Computed values

crystal  symmetry  method  result
Cd1 Os2 Sc2 Zr1  P4/mmm  r²SCAN  density ρ 10.01 g cm⁻³; energy above the lowest-energy combination of other phases 6 meV per atom; cohesive energy (E_coh) 5.70 eV/atom; DOS at the Fermi level 0.40 per eV per atom
Bi2 Pt1 Zr6  P-62m  r²SCAN  density ρ 9.40 g cm⁻³; energy above the lowest-energy combination of other phases -55 meV per atom; cohesive energy (E_coh) 5.54 eV/atom; DOS at the Fermi level 0.63 per eV per atom
In3 Mg1 Zr2  Cmmm  r²SCAN  density ρ 7.01 g cm⁻³; energy above the lowest-energy combination of other phases -9 meV per atom; cohesive energy (E_coh) 3.78 eV/atom; DOS at the Fermi level 0.39 per eV per atom
Co4ZnSi3  R3  r²SCAN  density ρ 7.29 g cm⁻³; energy above the lowest-energy combination of other phases 31 meV per atom; cohesive energy (E_coh) 4.64 eV/atom; DOS at the Fermi level 0.21 per eV per atom
tavorite LiCr(PO4)F  -  r2SCAN+U  density ρ 3.40 g cm⁻³; energy above the lowest-energy combination of other phases -21 meV per atom
Al3 Ni2 Y1  Cmcm  r²SCAN  density ρ 4.99 g cm⁻³; cohesive energy (E_coh) 4.67 eV/atom; DOS at the Fermi level 0.424 per eV per atom
O10 Pr3 Re2  C2/m  r2SCAN+rVV10  density ρ 8.19 g cm⁻³; energy above the lowest-energy combination of other phases -22 meV per atom
Co2 Pd1 S4  Fd-3m  r²SCAN  density ρ 5.40 g cm⁻³; energy above the lowest-energy combination of other phases 31 meV per atom; cohesive energy (E_coh) 4.10 eV/atom; DOS at the Fermi level 0.53 per eV per atom
ordered Hf0.5Zr0.5O2  Cmmm  r²SCAN  density ρ 7.27 g cm⁻³; energy above the lowest-energy combination of other phases 54 meV per atom; cohesive energy (E_coh) 7.63 eV/atom
potassium tellurate  Cmce  r²SCAN  density ρ 4.32 g cm⁻³; cohesive energy (E_coh) 3.73 eV/atom
Ge1 Ta24 W7  Fm-3m  r²SCAN  density ρ 17.07 g cm⁻³; energy above the lowest-energy combination of other phases 54 meV per atom; cohesive energy (E_coh) 7.87 eV/atom; DOS at the Fermi level 0.84 per eV per atom
B24 Nb1 Ru15  P3m1  r²SCAN  density ρ 8.21 g cm⁻³; energy above the lowest-energy combination of other phases 41 meV per atom; cohesive energy (E_coh) 6.58 eV/atom; DOS at the Fermi level 0.24 per eV per atom